Simulation summary

| Crystal | Symmetry | Case | Functional | Result | lab value |
|---|---|---|---|---|---|
| MnB | Cmcm | (100) surface, 8.7 Å film | DFT-HSE06 | theoretical band gap 0.00 eV | bulk MnB (Pnma): band gap 0 eV (a metal, no gap) |
| Co-Ni-Cu compound Co<sub>2</sub>Ni<sub>2</sub>Cu<sub>3</sub> | R-3m, No. 166 | platinum substituting for nickel (PtNi), x_Pt = 25% | DFT (LDA) | density of states within about 0.4 eV of the Fermi level 0.940 states/eV per atom; spin polarisation near the Fermi level -55.98 %; net spin moment of the cell 8.264 μB; largest spin moment on one atom 1.590 μB | - |
| TaPd14Cu | P4/mmm | neutral Pd vacancy (site 3 of 5), 32-atom cell | DFT-HSE06 | density of states within about 0.4 eV of the Fermi level 0.675 states/eV per atom | - |
| CoRhAs<sub>2</sub>P<sub>2</sub> | Pc, No. 7 | - | DFT-HSE06 | median energy of the optical transitions 3.927 eV; energy of mixing from RhAsP and CoAsP in the P21/c structure 21.98 meV/atom | - |